Simulation summary

At the level of a collision-limit estimate on r2SCAN-D4//PBE0-D3(BJ) with Lindemann falloff, the gas-phase reaction CH2CCHNCH2 → CH2CCH + CH2N (remark: not checked against measurements) shows an upper-limit log10 k (k in s⁻¹) at 300 °C with 100 Pa of N₂ as bath gas of -4.7.